Crystal  Symmetry  System  Theory  Remark  Result
Si2CN4  Aea2  Mo on Si's site  HSE  less sure for a partly filled d or f shell; a charge may not be stable; the carriers may be the host's own; the host's gap may be too narrow  transition level above valence band (-2/-3) 5.67 eV; transition level below conduction band (-2/-3) 0.11 eV
bare wurtzite ZnO(10-10)  -  reaction H2O → OH* + H* (dissociative adsorption), 1.34 nm² cell  transition-state theory on RPBE//r²SCAN+rVV10  r2SCAN+rVV10 missed its lab check on barriers; a higher saddle may lie on the way; a lower path may exist  log10 of the rate constant of crossing the barrier in s⁻¹ (from the adsorbed state, 100 °C) 7.6; log10 of the rate constant of crossing the barrier in s⁻¹ (from the adsorbed state, 200 °C) 8.9; log10 of the rate constant of crossing the barrier in s⁻¹ (from the adsorbed state, 300 °C) 9.7; log10 of the rate constant of crossing the barrier in s⁻¹ (from the adsorbed state, 400 °C) 10.2